Calculated properties

1. α-cristobalite SiO2(101) with 4.9 single silanols per nm², band of the O-H stretch of hydrogen-bonded OH bonded to Si (the lower in wavenumber of 2 such; one mode per cell) at the reacting site after the step Hf-O-H* + InMe3 → Hf-O-InMe2* + CH4 (earlier: HfCl4 binds at O-H and loses Cl as HCl, then H2O replaces the grafted group's Cl with OH, releasing HCl (three times)), 1.6 nm² cell: DFT (PBEsol) (remark: such values missed their lab check in r2SCAN+rVV10; noisy force constants; the product may have lower forms) harmonic wavenumber 2760 cm-1
2. Cu substituting for Co at the Σ3 (112)[1-10] symmetric tilt grain boundary of fluorite CoSi2, GB solute coverage = 2.89 atoms nm⁻²: r2SCAN meta-GGA (remark: the solute changed the boundary's structure) shortest Cu-Si distance 2.32 Å, shortest Cu-Co distance 2.43 Å, Bader charge of the Cu solute -0.63 e, expansion normal to the boundary, relative to the clean one 0.06 Å
3. interstitial Ru in amorphous Sc2O3, +2 charge state, average over supercells: PBEsol on r²SCAN geometries (remark: not checked against measurements; a learned potential made the glass; a lower path may be missing; the glass settles at the lowest site, which raises the barrier) barrier to migrate 10 Å from its lowest site 2.95 eV
4. antipolar orthorhombic (Pbca) Hf0.5Zr0.5O2 with Ga on 12.5% of the cation sites and compensating vacancies on 3.12% of the O sites, clamped to the polar phase's (111) plane at 0% biaxial strain, in its own lowest orientation, one quasi-random Hf14Zr14Ga4O62 cell: r²SCAN+rVV10 (remark: not checked against measurements) energy relative to the polar Pca21 film 19.5 meV per formula unit
5. amorphous In-Ga oxide (In:Ga = 1:2), O atom (bonded to 3 Ga; 2.44 Å from the defect) at interstitial H (charge -1; as H on metal; nearest metals Ga at 1.6 Å, Ga at 2.0 Å, Ga at 2.9 Å, Ga at 3.0 Å and In at 3.1 Å): LAK on r²SCAN geometries (remark: such values missed their lab check; a learned potential made the glass; usually not the lowest form at this charge; the sign means little, as η is near 1) quadrupole coupling C_Q of ¹⁷O -4.72 MHz
6. zinc-blende GaAs [F-43m], Sn on Ga's site next to a vacancy of Ga, charge -1, spin 1/2, about C1 symmetry, nucleus: Sn with 4 As at 2.58 to 2.61 Å, part of the defect, 4.6 Å from the atom with the most spin: DD-PBE0 on HSE06 geometries (remark: probably depends on the cell's size; sensitive to the k-mesh) net spin on the atom (in its Voronoi cell) 0.001 electrons
7. amorphous As2Se3, reaction As-Se + HCl → As-Cl + H-Se of one molecule with one As-Se bond, at one 2.43 Å bond picked for a low transition state and for a low product, with the attacked As bonded to 3 Se, and the leaving Se to 2 As at an angle of 88° to the bond: PBE0-D3(BJ) on r²SCAN+rVV10 geometries (remark: barely checked against measurements; a learned potential made the glass; probably about 0.2 eV too low, to judge by coupled cluster on molecules; the highest of 2 saddles; a higher saddle may lie on the way) transition-state energy (relative to the free gas and the empty glass) 0.46 eV, activation barrier (from the molecule's lowest state beside the bond) 0.59 eV
8. wurtzite ZnO [#186], iridium substitutional on zinc, charge +2, spin 1/2, about Cs symmetry, nucleus: Ir with 5 O at 1.92 to 2.07 Å, part of the defect and with the most spin: DD-PBE0 on HSE06 geometries (remark: transition-metal guests' couplings missed their lab check; sensitive to the k-mesh; much of the isotropic part may be the PAW potential's error; the PAW potential made test molecules' isotropic parts too large; rough, as it's sensitive to the k-mesh; the orbital term is left out, and may be large; the isotropic part lacks core polarization) isotropic ¹⁹³Ir hyperfine coupling a -44.4 MHz
9. wurtzite AlN [#186], complex of a boron substitutional on aluminum and a calcium substitutional on aluminum, defect charge -1, Cs point symmetry: PBEsol at r²SCAN's lattice bond length B-N (the shortest at the defect) 1.459 Å
10. gaseous HF, name: hydrogen fluoride: binary-encounter-Bethe (BEB) theory on Hartree-Fock orbitals with an ωB97M-V threshold (remark: this method missed its lab check) peak total electron-impact ionization cross section 1.69 Å²
11. amorphous 2:1:2 indium-gallium-zinc oxide, Ga atom (bonded to 5 O; to 4 O without the defect; 3.01 Å from the defect) at an O vacancy (charge +2; the missing O was bonded to 2 In, 1 Ga and 1 Zn; nearest metals Ga at 2.1 Å, Zn at 2.4 Å, In at 2.4 Å, In at 2.7 Å and Ga at 3.0 Å): LAK on r²SCAN geometries (remark: such values missed their lab check; a learned potential made the glass; includes a lasting rearrangement of the glass) quadrupole coupling C_Q of ⁷¹Ga -13.4 MHz
12. InGaZnO4 [#10], complex of a missing indium atom and an interstitial hydrogen atom, cation-ordered model, 6-fold O-coordinated In site, mean neighbour distance 2.19 Å, spin moment 1 μB at charge +1 and 0 μB at charge 0: r2SCAN meta-GGA (remark: one charge is never the lowest (negative U); the spin is unsure; from an extrapolated curve; such barriers missed their lab check, and real ones can be far lower) Marcus capture barrier (electron capture at charge +1) 0.00 eV, classical capture barrier from the configuration-coordinate curves (hole capture at charge 0) 0.11 eV, Marcus capture barrier (hole capture at charge 0) 0.12 eV
13. pristine Al(111), Ti atom (bonded to 4 N, and to 2 Al of the surface) of intact adsorbed Ti(NMe2)4, surface coverage 0.91 nm⁻²: r²SCAN on r²SCAN+rVV10 geometries (remark: partly dissociated, with a bond stretched by over 18%) Bader charge of Ti (ground state) 1.84 e, Bader charge of Ti (with the core hole, counting its charge) 1.43 e, adsorbate's gain of Bader electrons with the core hole (which overstates the charge transfer) 1.17
14. GaSb-I, interstitial palladium atom, at the chemical-potential limit giving the lowest formation energy, Δμ(Pd) = -0.97 eV (elemental reference): r²SCAN+rVV10 with HSE06 band edges (remark: an unsure finite-size correction; a lower state may be missing; the defect may not keep this charge in a larger cell; not checked against measurements) formation energy with Fermi level at valence band top (charge +1) 1.68 eV
15. hydroxylated m-HfO2(-111) with 2.3 terminal and 2.3 bridging OH groups per nm², band of the skeletal bend at Si bonded to two C, N and O (2 modes per cell) at the reacting site after the step O-H* + SiMe2(NMe2)2 → O-SiMe2(NMe2)* + HNMe2, 1.3 nm² supercell: r²SCAN+rVV10 (remark: such values missed their lab check in r2SCAN+rVV10; the product may have lower forms; less sure, as it couples to atoms that were held) harmonic wavenumber (intensity-weighted mean) 367 cm-1, harmonic wavenumber with D in place of H 335 cm-1
16. a single Ti adatom at an A step (with a square microfacet) of Rh(111): transition-state theory on RPBE with PBEsol's prefactor (remark: the same calculation in r2SCAN+rVV10 missed its lab check on barriers; the prefactor is assumed, and may be tenfold off) rate per path of descending the step by exchange (25 °C) 1.7e+07 s⁻¹, rate per path of descending the step by exchange (100 °C) 1.9e+08 s⁻¹, rate per path of descending the step by exchange (250 °C) 3.1e+09 s⁻¹, rate per path of descending the step by exchange (400 °C) 1.4e+10 s⁻¹
17. non-crystalline In-Zn oxide of metal composition In:Zn = 5:1, O atom (bonded to 3 In and 1 Zn; 2.63 Å from the defect) at interstitial H (charge +1; as a hydroxyl; nearest metals Zn at 2.3 Å, In at 2.4 Å, In at 2.4 Å, In at 2.6 Å and In at 3.7 Å): HSE06 on r²SCAN geometries (remark: such values missed their lab check; a learned potential made the glass) quadrupole coupling C_Q of ¹⁷O 2.93 MHz
18. additional O atom in a-Hf41Si11N48, single supercell, highest saddle of the minimax percolating path, d(Si) = 1.90 Å, d(Hf) = 2.02, 2.15 Å, ZPE-uncorrected: PBEsol on rescaled r²SCAN geometries (remark: not checked against measurements; the glass itself settled at a saddle, which makes this unsure; a most stable site has a host atom moved to another place, and a lower one may have been missed; for H in metallic glasses such barriers are mostly above the measured ones; a learned potential made the glass) activation energy of diffusion 2.95 eV
19. bare Ru(0001) surface, band of the C-H stretch of CH3 bonded to Ru and Si (the lower in wavenumber of 2 such; 2 modes per cell) at the reacting site after the step SiHMe3 → SiMe3* + H*, 1.0 nm² supercell: rev-vdW-DF2 (remark: such values missed their lab check in r2SCAN+rVV10; the product may have lower forms) harmonic wavenumber (intensity-weighted mean) 2529 cm-1
20. one H2S molecule on free-standing monolayer hexagonal BN with a 13-atom nanopore (the three rings meeting at one B) whose 9 rim atoms each bear a single H, in the physisorbed state: r²SCAN+rVV10 longest S-H bond length in the molecule 1.343 Å, largest displacement of an atom of the sheet 0.41 Å, net spin moment 0.00 μB
21. hexagonal La2O3 [#164], titanium substitutional on lanthanum, charge +2, spin 1/2, about Cs symmetry, nucleus: La with 7 O at 2.31 to 2.69 Å, 2.67 Å from the atom with the most spin: DD-PBE0 on HSE06 geometries net spin on the atom (in its Voronoi cell) 0.012 electrons
22. Si-site As at the commensurate B20 CoSi(001)/TiN(111) heterointerface, N-terminated on the TiN side, substituting on the most open Si site, one solute atom per 1.15 nm², matched at 6:15 surface cells, rotated by 0°, TiN strained by 1.5% and -2.4%: r2SCAN meta-GGA (remark: not checked against measurements; an idealized interface, with no sites tried inside the TiN; r2SCAN probably overstates its magnetism; may not be fully relaxed; the host has moments that may be an artifact; the interface was relaxed in a higher electronic state) segregation energy from a substitutional site in bulk CoSi (negative if bound) -0.54 eV
23. bare NiAl(110), ordered monolayer of the thiol C12H23F3S (R-SH → RS* + ½ H2, R = 12,12,12-trifluorododecyl), 3.46 molecules per nm², 2 per cell: optB88-vdW on rev-vdW-DF2 geometries (remark: this kind of calculation missed its lab check; such changes were mostly too negative; noisy by about 0.05 eV) change in work function on coating 0.38 eV
24. gas-phase protolysis RhCp(CO)2 + CH3C(O)OH → Rh(CH3C(O)O)(CO)2 + CpH: ωB97X-D3(BJ) activation entropy at 298 K and 1 bar (from separated reactants, singlet path) -176.9 J/(mol K), zero-point contribution to the activation enthalpy (from separated reactants, singlet path) -12.7 kJ/mol